Calculated properties

| crystal | space group | case | functional | remark | result |
|---|---|---|---|---|---|
| Zr$_{4}$Ir$_{3}$PtGa$_{2}$Al$_{2}$ | Imm2 | - | r2SCAN | doubtful: the cell and its end members may not have kept one structure | formation energy referenced to the P$\bar{6}$m2 phases of Zr$_{2}$Pt$_{2}$GaAl and Zr$_{2}$Ir$_{2}$GaAl -28.10 meV per atom |
| dibarium silicide | Pnma | (010) face, 5.3 Å film | r2SCAN | - | surface energy γ 0.35 J/m² |
| SnHgSe$_{2}$ | R3m | - | r2SCAN+D3(BJ) | - | formation energy -0.20 eV per atom |
| ordered Hg$_{0.25}$Zn$_{0.75}$S$_{0.5}$Se$_{0.5}$ | P3m1 | - | HSEsol | - | theoretical largest energy gap near the Fermi level 0.962 eV; theoretical ε(lowest unoccupied) − ε(highest occupied) 0.962 eV |
| Ta$_{2}$Zn$_{3}$Al$_{3}$ | Pmmm | neutral Zn-on-Al antisite defect (site 2 of 3), 32-atom cell | PBEsol | - | density of states within about 0.4 eV of the Fermi energy 0.303 states/eV per atom |
| Sc$_{2}$SbTe | R$\bar{3}$m | (11$\bar{2}$0) face, 4.1 Å film | HSE06 | doubtful: it includes the strain energy of another functional's geometry | surface energy γ 0.78 J/m² |
| ordered In$_{0.5}$Al$_{0.5}$P$_{0.5}$As$_{0.5}$ | Pmm2 | neutral As-on-Al antisite defect (next to 4 As), 32-atom cell | r2SCAN | - | average outward movement of the atoms coordinating the defect site 0.136 Å; greatest distance moved by any host atom 0.143 Å |
| La$_{2}$Au$_{4}$AgGe$_{3}$ | P$\bar{4}$m2 | neutral Ge-site vacancy (5-fold site), 30-atom cell | r2SCAN-L | - | density of states within about 0.4 eV of the Fermi energy 0.460 states/eV per atom |
| Ca$_{2}$Pt$_{4}$Zn$_{3}$Sn | P$\bar{4}$m2 | Li substitutional on Zn (5-fold site), 1 in 12 | PBEsol | - | ΔE$_{sub}$ 0.45 eV |
| Zr$_{3}$Ni$_{2}$Si$_{4}$ | C2/m | Hf substitutional on Zr (13-fold site), 1 in 9 | r2SCAN | - | a 9.675 Å; cell length b 3.918 Å; c 7.656 Å; average nearest-neighbor distance at the 13-coordinate dopant site 2.854 Å; relative change in mean atomic volume -0.357 % |
| Ag$_{4}$Au$_{4}$Al | Cm | - | PBEsol | - | bulk modulus B 142 GPa |
| CsHgBrICl | P2$_{1}$/m | - | GAM | doubtful | m$_{h}$* (harmonic average over directions) 2.732 m_0 |
| Zr2Co2Al | Immm | (100) surface, 4.0 Å film | r2SCAN | - | surface energy γ 1.96 J/m² |
| RaCdSbF | P4/nmm | Sn substituting for Sb, 1 in 8 | r2SCAN | - | a 4.674 Å; c 10.08 Å; average nearest-neighbor distance at the 4-coordinate dopant site 2.916 Å; relative change in mean atomic volume 0.033 % |
| Fe$_{3}$As | P6$_{3}$/mmc | (0001) face, 8.4 Å film | r2SCAN+rVV10 | - | E$_{vac}$ − E$_{F}$ 4.51 eV |
| quadruple perovskite LaRu$_{4}$Cu$_{3}$O$_{12}$ | - | S substitutional on O, 1 in 24 | LDA+U | - | density of states within about 0.4 eV of the Fermi energy 0.785 states/eV per atom |
| V$_{3}$Ru$_{5}$ | Pbam | - | r2SCAN | - | density of states within about 0.4 eV of the Fermi energy 0.520 states/eV per atom |
| Hf$_{5}$Sn$_{3}$ | P6$_{3}$/mcm | neutral B interstitial, 32-atom cell | r2SCAN+rVV10 | - | density of states within about 0.4 eV of the Fermi energy 0.516 states/eV per atom |
| Ba$_{2}$AuCu | Fm$\bar{3}$m | (110) face, 11.0 Å film | r2SCAN | - | surface energy γ 0.49 J/m² |
| V2RhPd2 | I4/mmm | (110) surface, 3.8 Å film | r2SCAN | - | density of states within about 0.2 eV of the Fermi energy 1.092 states/eV per atom |
| PbSnTe2 | R3m | - | r2SCAN | - | volume per atom 35.3 A^3/atom |
| K$_{2}$AuCoO$_{4}$ | Amm2 | - | HSE06 | - | magnetic moment 0.25 Bohr magnetons per atom |
| NbMoCr$_{3}$C$_{2}$ | Cm | - | WC | - | density of states within about 0.4 eV of the Fermi energy 0.694 states/eV per atom |
| ScNb$_{2}$Si$_{2}$ | P4/mbm | (100) face, 10.3 Å film | PBEsol | - | surface energy γ 2.79 J/m² |